PBE+D3(BJ) predicts that monoclinic ZrCl4 (space group No. 13) (remark: without LO-TO splitting) has a top optical phonon of 396 cm⁻¹.
PBE gives Ru7Ni3 (space group Amm2) (-1.6% biaxial strain in the (100) plane) a longest distance from Ni to its first shell of neighbours of 2.647 Å and a strain normal to the (100) plane of 0.942 %.
r2SCAN predicts that cubic Li4MnF7 (space group No. 216) (remark: doubtful: it includes the strain energy of another functional's geometry) has an energy of formation of -3.0 eV per atom.
PBE predicts that SnSi4C3Ge2 (space group P3m1) has a volume of 16 Å³ per atom.
PBEsol predicts that monoclinic ordered Mg0.5Hg0.5Se (space group No. 6) (+1% biaxial (001) strain at constant perpendicular cell length) has a mean electron mass of 0.07 electron masses.
rSCAN gives hexagonal Ni7Si4 (space group No. 187) a density of states within about 0.4 eV of the Fermi level of 0.461 states/eV per atom.
PET-OMat-S (machine-learned potential) gives rhombohedral MnCoC2O6 (space group No. 148) (biaxially strained by -1.5% in the (0001) plane) an energy relative to the unstrained cell of 3.474 meV/atom and a mean in-plane stress, positive in tension of -3.732 GPa.
When SnO (P4/nmm) at ambient pressure is measured, the smallest direct gap is 2.27 eV. SCAN gives orthorhombic SnO (space group No. 36) (under an applied pressure of 2 GPa) a theoretical smallest direct gap of 1.669 eV.